DFT results

Ag1 O6 Pb1 V1 Zr1 (space group R3m); r²SCAN, static, by perturbation theory; zero-frequency NLO coefficient d for co-polarized fields, maximized over direction 30.14 pm/V; static Kurtz–Perry coefficient d<sub>KP</sub> 18.75 pm/V
CsLiBe2I3BrCl2 (space group C2); r²SCAN, static, by perturbation theory; zero-frequency NLO coefficient d for co-polarized fields, maximized over direction 0.54 pm/V; static Kurtz–Perry coefficient d<sub>KP</sub> 0.35 pm/V
ordered PbZr<sub>0.5</sub>Ti<sub>0.5</sub>O<sub>3</sub> (space group I4mm); r²SCAN, static, by perturbation theory; zero-frequency NLO coefficient d for co-polarized fields, maximized over direction 13.93 pm/V; static Kurtz–Perry coefficient d<sub>KP</sub> 11.77 pm/V